We ran DFT (PBE) on ZnTiCO (R3m) ((10-10) in-plane biaxial strain of +0.5%) and found that its volume is 12.9 A^3/atom.